Within r2SCAN meta-GGA, Co6HfZr2Si6 [C2/m] is found to have a volume of 13.2 Å³/atom.